Calculated properties

Compound & Space group & Functional & Magnetization M [μB/atom] \\
\hline
lead hafnium oxide & R3c, no. 161 & r²SCAN+rVV10 & 0.00 \\